Q: What does r²SCAN give for OsBe2 (Pnma)?
A: The ρ is 12.01 g cm⁻³, the energy above the convex hull of competing phases is 54 meV atom⁻¹, the cohesive energy is 5.52 eV per atom and the density of states at the Fermi level is 0.28 per eV per atom.

Task: estimate the r²SCAN result for Li2C12ICl (P3).
Answer: ρ 2.39 g cm⁻³, energy above the convex hull of competing phases 22 meV atom⁻¹ and cohesive energy 6.48 eV per atom

Q: What does r2SCAN+U give for Mg4Mn5(AsO4)6 (No. 14)?
A: The ρ is 4.08 g cm⁻³ and the energy above the convex hull of competing phases is 15 meV atom⁻¹.

Q: What does r2SCAN+rVV10 give for Ba3InSe4Br (No. 140)?
A: The ρ is 5.45 g cm⁻³, the energy above the convex hull of competing phases is -3 meV atom⁻¹ and the cohesive energy is 4.39 eV per atom.

Task: estimate the r2SCAN+rVV10 result for K4Cu3Cl8 (No. 65).
Answer: ρ 2.62 g cm⁻³ and cohesive energy 3.31 eV per atom

Q: What does r²SCAN give for Pa2NiSbP (No. 194)?
A: The ρ is 10.55 g cm⁻³, the cohesive energy is 5.58 eV per atom and the density of states at the Fermi level is 0.148 per eV per atom.

Task: estimate the r²SCAN result for BaSrTi2O6 (R3m).
Answer: ρ 5.54 g cm⁻³, energy above the convex hull of competing phases 8 meV atom⁻¹ and cohesive energy 6.45 eV per atom

Task: estimate the r²SCAN result for K4CaMo2S6 (No. 5).
Answer: ρ 2.75 g cm⁻³ and cohesive energy 3.97 eV per atom

Task: estimate the rev-vdW-DF2 result for GaBrCl2 (No. 12).
Answer: ρ 2.99 g cm⁻³ and energy above the convex hull of competing phases 6 meV atom⁻¹

Task: estimate the GGA-PBE result for VMoC2 (No. 194).
Answer: ρ 7.35 g cm⁻³, cohesive energy 7.13 eV per atom and density of states at the Fermi level 0.41 per eV per atom

Q: What does GGA-PBEsol give for K2Pb2TeSe2 (No. 15)?
A: The ρ is 5.04 g cm⁻³.

Q: What does HSE give for monoclinic Dy2O3 (C2/m)?
A: The ρ is 9.05 g cm⁻³ and the energy above the convex hull of competing phases is 42 meV atom⁻¹.
Experimentally, Dy2O3 (cubic, Ia-3) has a density of 8.157 g/cm³.

Q: What does r²SCAN give for Ba2Zn4BiAs3 (No. 11)?
A: The ρ is 6.51 g cm⁻³, the energy above the convex hull of competing phases is 11 meV atom⁻¹ and the cohesive energy is 2.83 eV per atom.

Q: What does r²SCAN give for UIrO6 (No. 148)?
A: The ρ is 7.58 g cm⁻³, the energy above the convex hull of competing phases is 124 meV atom⁻¹, the cohesive energy is 5.56 eV per atom and the density of states at the Fermi level is 0.15 per eV per atom.

Q: What does GGA-PBE give for NiAs-type IrSn?
A: The ρ is 12.96 g cm⁻³, the energy above the convex hull of competing phases is 0 meV atom⁻¹, the cohesive energy is 5.46 eV per atom and the density of states at the Fermi level is 0.42 per eV per atom.

Task: estimate the r²SCAN result for YFeCo4 (No. 65).
Answer: ρ 7.49 g cm⁻³, energy above the convex hull of competing phases 67 meV atom⁻¹, cohesive energy 4.71 eV per atom and density of states at the Fermi level 0.83 per eV per atom